Calculated properties

## unpassivated MgO(100) surface, reaction Hf(NMe2)4 → Hf(NMe2)3* + NMe2* (dissociative adsorption), 1.41 nm² slab cell
rev-vdW-DF2//r2SCAN+rVV10 results
remark: not checked against measurements
reactant adsorption energy (negative if bound): -1.41 eV